First-principles data

At the DFT-r2SCAN level, Cu substituting for Ti at the Σ13 (510)[001] symmetric tilt grain boundary in rock-salt TiN (Ti substitutional site, 0.5 Å off the boundary plane, 1 solute/0.91 nm²) (remark: not checked against measurements) shows an impurity segregation energy with respect to a substitutional lattice site in bulk TiN (negative if bound) of -0.68 eV.